Interstitial H in HfO2 [Pca21] (charge 0, spin 1/2, about C1 symmetry, nucleus: Hf with 7 O at 2.08 to 2.25 Å and 1 H at 2.54 Å, 2.54 Å from the atom with the most spin) was studied in DD-PBE0 on HSE06 geometries (remark: hardly checked against measurements for such a metal; this charge is never the stable one; the electron may be partly the host's own; the orbital term is left out, and may be large; the isotropic part lacks core polarization), where its isotropic component of the ¹⁷⁷Hf hyperfine tensor equals 12.2 MHz and its ¹⁷⁷Hf anisotropic hyperfine parameter b (A∥ = a + 2b) equals 9.70 MHz.